Calculated properties

PBE+D3(BJ) run on Al4Te2SeS in P3m1 finished: hole mass (harmonic mean over directions) = 0.386 m_e